PBEsol at r2SCAN's lattice gives phosphorus at the silicon position (P(Si)) in zincblende silicon carbide (3C structure, net charge +1, tetrahedral (Td) configuration) an interatomic distance d_P–C from the defect P, averaged over 4 adjacent C atoms of 1.820 Å.
ωB97M-V/SMD//B3LYP-D4 predicts that hydrolytic Hf–N bond scission by H2O in aqueous solution (oxidised hafnium nitride surface modelled as a Hf(OH)3-NHHf(OH)3 cluster) (hydrolysis in pure water, 3 additional explicit water molecules) (remark: this method missed its lab check; the metal has fewer neighbors than in many solids, so may react far more easily than its film; the metal may hold too few waters; ωB97M-V's barriers on metals are below measured ones; forms with a further bridge, which can be much lower, were left out) has a gas-phase electronic contribution to ΔG‡ at 25 °C of 40.9 kJ mol⁻¹, a continuum solvation component of the Gibbs free energy barrier at 25 °C of 22.3 kJ mol⁻¹, a zero-point vibrational energy (ZPVE) contribution to the Gibbs energy of activation at 25 °C of -9.8 kJ mol⁻¹, a thermal enthalpy part of the Gibbs energy barrier at 25 °C of 1.9 kJ mol⁻¹ and an entropic contribution (−TΔS‡) to the Gibbs free energy of activation at 25 °C of -5.1 kJ mol⁻¹.
DFT (r2SCAN) gives the hydrogen–hydrogen complex (H(i)–H(i)) in h-boron nitride (space group #194) (at the measured lattice, charge 0, nearly C2h symmetry, atom: the other of the defect's two H, with 1 H as neighbours) a highest single-atom vibrational wavenumber with all other atoms frozen of 3169 1/cm, a single-atom vibrational frequency along the axis of intermediate stiffness with all other atoms frozen of 854 1/cm and a lowest principal Einstein frequency of the atom with the rest of the lattice held fixed of 361 1/cm.
ωB97M-V//ωB97X-D3(BJ) gives the gas-phase dissociative ionization e⁻ + MoCl4(OiPr) → MoCl4 + OiPr⁺ (rearranged) + 2 e⁻ (remark: not checked against measurements) a 0 K thermochemical threshold energy of 7.89 eV.
DFT (r2SCAN) predicts that a freestanding 1.05 nm (110) film of cubic RuAl (ruthenium aluminide) (space group #221) (slab of 5 atomic layers, ordered N adlayer (7.9 atoms/nm²) on the top surface) (remark: magnetic here, unlike the bulk, perhaps spuriously; functionals differ widely on its moments) has a largest local magnetic moment on any atom of 0.44 Bohr magnetons, a minimum local magnetic moment (negative if antiparallel to the largest) of -0.02 Bohr magnetons and a sum of local magnetic moments per 11-atom cell of 0.74 Bohr magnetons.
DFT (r2SCAN) gives a Ga atom (bonded to 4 O; 3.02 Å from the defect) at interstitial H (charge -1; as H on metal; nearest metals In at 1.9 Å, In at 2.0 Å, Ga at 3.0 Å, In at 3.1 Å and In at 3.4 Å) in amorphous In-Ga oxide (In:Ga = 3:1) (remark: such values missed their lab check; a learned potential made the glass; usually not the lowest form at this charge; includes a lasting rearrangement of the glass) a ⁷¹Ga quadrupolar coupling constant C_Q of -14.6 MHz and a quadrupolar asymmetry of 0.88.
hybrid DFT (HSE06) gives the fluorine–fluorine complex (F(O)–F(i)) in monoclinic InGaZnO4 (IGZO) (space group #10) (ordered cations, ground-state configuration in each charge state) (remark: not checked against measurements) a relaxation volume in charge state 0 of 10.8 Å³, a slope of the defect formation energy versus biaxial strain in the (001) plane (tensile positive) for charge state 0 of -218 meV/% and a dE_f/dε (uniaxial stress ∥ [100], tensile ε > 0, q = 0) of -58 meV/%.
HSE06-D3//r2SCAN+rVV10 gives Sb(SiMe3)3 adsorbed on hydroxylated α-Al2O3(0001), with 15.3 bridging OH per nm² (molecular adsorption, coverage 0.73 nm⁻²) (remark: not checked against measurements) an adsorption energy E_ads (negative = exothermic) of -1.34 eV.